First-principles data

Compound; Functional; Remark; Free energy of adsorption with harmonic vibrational contributions at 200 °C and 10 Pa [eV]; Free energy of adsorption with harmonic vibrational contributions at 300 °C and 10 Pa [eV]; Free energy of adsorption with harmonic vibrational contributions at 400 °C and 10 Pa [eV]
Al(CH3)2Cl on Mo(321); RPBE//rev-vdW-DF2; "the same calculation in rev-vdW-DF2 missed its lab check on binding energies; some starts fell apart, so it may be short-lived"; 0.02; 0.32; 0.61
AlH2Br on Al-terminated Al3Ti(110); optB88-vdW//rev-vdW-DF2; the same calculation in rev-vdW-DF2 missed its lab check on binding energies; -0.58; -0.31; -0.05
CH3CHO/NiSi(111) with mixed Ni/Si termination; rev-vdW-DF2; this method missed its lab check on binding energies; -0.63; -0.35; -0.07
Al(CH3CH(CH2)CH3)2Cl adsorbate on the (110) face of CoAl terminated by aluminum and cobalt; optB88-vdW//rev-vdW-DF2; "the same calculation in rev-vdW-DF2 missed its lab check on binding energies; some starts fell apart, so it may be short-lived"; -0.71; -0.41; -0.11
NHNH on Ru(10-15); r²SCAN+rVV10//rev-vdW-DF2; the same calculation in rev-vdW-DF2 missed its lab check on binding energies; -2.14; -1.86; -1.60
SiHF3 on Si-terminated TaSi2(10-12); r²SCAN+rVV10//rev-vdW-DF2; "the same calculation in rev-vdW-DF2 missed its lab check on binding energies; some starts fell apart, so it may be short-lived"; 0.83; 1.04; 1.25
SiH2Cl2 adsorbed on Si/Ti-terminated C54-TiSi2(131) (axes a < b < c); optB88-vdW//rev-vdW-DF2; "the same calculation in rev-vdW-DF2 missed its lab check on binding energies; some starts fell apart, so it may be short-lived"; -0.38; -0.14; 0.11
AlFI2/NiAl(110) with mixed Al/Ni termination; RPBE//rev-vdW-DF2; "the same calculation in rev-vdW-DF2 missed its lab check on binding energies; a bond is so stretched that an adsorbate may be little more than its pieces; some starts fell apart, so it may be short-lived"; 0.32; 0.60; 0.87
CH2NH/CoSi(100) with mixed Co/Si termination; rev-vdW-DF2; this method missed its lab check on binding energies; -0.61; -0.34; -0.07
ScCp3 adsorbed on Sc/Si-terminated ScSi(010) (axes c < a < b); optB88-vdW//rev-vdW-DF2; the same calculation in rev-vdW-DF2 missed its lab check on binding energies; -0.41; -0.13; 0.13
IrCp(CO)2 adsorbed on Si-terminated IrSi(011) (axes b < a < c); r²SCAN+rVV10//rev-vdW-DF2; the same calculation in rev-vdW-DF2 missed its lab check on binding energies; -1.26; -0.95; -0.65
SiH4 on Si-terminated hexagonal MoSi2(10-11); optB88-vdW//rev-vdW-DF2; the same calculation in rev-vdW-DF2 missed its lab check on binding energies; 0.63; 0.80; 0.97
AlH2F adsorbed on Al-terminated RuAl(100); optB88-vdW//rev-vdW-DF2; the same calculation in rev-vdW-DF2 missed its lab check on binding energies; -1.03; -0.76; -0.50
AlH(CH3)Cl adsorbed on Al-terminated γ-TiAl(110); RPBE//rev-vdW-DF2; the same calculation in rev-vdW-DF2 missed its lab check on binding energies; 0.16; 0.43; 0.70
SiH2Cl2 on Si-terminated Mo3Si(110); r²SCAN+rVV10//rev-vdW-DF2; "the same calculation in rev-vdW-DF2 missed its lab check on binding energies; some starts fell apart, so it may be short-lived"; -0.40; -0.13; 0.12
NCCHO on Cu(111); rev-vdW-DF2; this method missed its lab check on binding energies; 0.54; 0.80; 1.05
CH2NH on Pt(111); r²SCAN+rVV10//rev-vdW-DF2; the same calculation in rev-vdW-DF2 missed its lab check on binding energies; -0.52; -0.24; 0.04
Al(C2H5)3 adsorbed on θ-CuAl2(001) with Al termination; optB88-vdW//rev-vdW-DF2; the same calculation in rev-vdW-DF2 missed its lab check on binding energies; 0.09; 0.37; 0.65
Al(CH3)F2/IrAl(110) with mixed Al/Ir termination; rev-vdW-DF2; this method missed its lab check on binding energies; -0.66; -0.39; -0.12
Al(CH3)2F on Rh(111); rev-vdW-DF2; "this method missed its lab check on binding energies; some starts fell apart, so it may be short-lived"; -0.61; -0.34; -0.07
AlH3 on Co(0001); r²SCAN+rVV10//rev-vdW-DF2; "the same calculation in rev-vdW-DF2 missed its lab check on binding energies; some starts fell apart, so it may be short-lived"; -1.38; -1.13; -0.89
CH2CCHCCH/RhAl(110) with mixed Al/Rh termination; rev-vdW-DF2; this method missed its lab check on binding energies; -1.76; -1.43; -1.11
CH3 adsorbed on Ni-terminated δ-Ni2Si(100) (axes b < a < c); optB88-vdW//rev-vdW-DF2; the same calculation in rev-vdW-DF2 missed its lab check on binding energies; -0.84; -0.59; -0.34
MoH2Cp2 adsorbed on Mo/N-terminated β-Mo2N(001); RPBE//rev-vdW-DF2; the same calculation in rev-vdW-DF2 missed its lab check on binding energies; 0.00; 0.29; 0.59